- amorphous SiO2 with 4.1 OH per nm², reaction C4H10O3P* + H* → BuPO3H2 at a full inhibitor layer of butylphosphonic acid (bound by BuPO3H2 + OH* → PC4H10O3* + H2O; 3.4 per nm²), 1.45 nm² cell: transition-state theory on r2SCAN+rVV10 (remark: this method missed its lab check on layers' densities and losses; one patch of a glass that a learned potential made; other bonds change too; the slab has a lower form) base-10 logarithm of the reverse rate coefficient in s⁻¹ at 250 °C 0.8, Arrhenius activation energy of the gaseous product's desorption step, 250 °C 2.73 eV, log₁₀ of the Arrhenius prefactor for desorption of the gaseous reaction product, in s⁻¹, at 250 °C 20.4, decadic logarithm of the rate constant for release of the gaseous product from the surface in s⁻¹ at 250 °C -5.8